| Crystal | Space group | Method | Result |
|---|---|---|---|
| Rb2GeI2Br2 | Fmm2, orthorhombic | DD-r²SCANH with spin-orbit coupling | calculated electronic band gap 2.14 eV |
| CaCdGe2O6 | R3, rhombohedral | DFT-r2SCAN | magnetic moment 0.00 μB per atom |
| wurtzite-derived beryllium silicon nitride | - | G₀W₀@r²SCAN | lowest direct QP gap from one-shot GW starting from r2SCAN 7.59 eV; energy difference between the lowest direct and fundamental quasiparticle gaps (G₀W₀, r²SCAN starting point) 0.17 eV |
| (H3O)PbI3 | R3, rhombohedral | DFT-r2SCAN | energy relative to competing phases 26 meV atom⁻¹ |
| AuCd-type MoIr | - | DFT-r2SCAN | E_form -0.34 eV/atom |
| RbGeF3 | R3m, rhombohedral | DFT-r2SCAN | calculated electronic band gap 4.64 eV |
| MgInCl3 | R3m | r²SCAN+rVV10 | ρ 3.37 g/cm^3; energy relative to competing phases 24 meV atom⁻¹; energy of cohesion 3.40 eV/atom |
| ordered Cs0.75K0.25I | Pm-3m, cubic | G0W0 with spin-orbit coupling | calculated electronic band gap 6.06 eV |